First-principles data

[DFT-HSE06] Al₄CuNi₂ in R-3m: computed band gap = 0.00 eV
[DFT-HSE06] Sn₂V(1 0 1) surface in I4/mcm, 8.3 Å thick film: computed band gap = 0.00 eV